{"compound": "4H-SiC", "space_group": "P63mc", "system": "Mg on Si's site next to a vacancy of C, 4H polytype, charge -1, Cs symmetry", "method": "HSE06 at r²SCAN's lattice", "average distance between the defect Mg atom and 3 neighboring C atoms [Å]": 2.103}